Calculated properties

Ti(0001)/AuZn(111) interface / r2SCAN+rVV10 / work of separation: 3.67 J/m² / shortest distance across: 2.68 Å / contact potential: 0.262 eV
P63/mmc Ti3Al(0001) on Fm-3m GeTe(100) / r2SCAN+rVV10 (remark: this method failed a lab check: work of separation) / work of separation: 2.58 J/m²
Na₂S₅(110)/Na₂O(110) heterojunction / r2SCAN+rVV10 with HSE06 band edges / valence offset (film less substrate): 0.237 eV / conduction offset (film less substrate): -0.575 eV
TaSb₂(001)/ZnSe(100) interface / r2SCAN+rVV10 / shortest distance across: 2.60 Å / interface dipole: -0.453 eV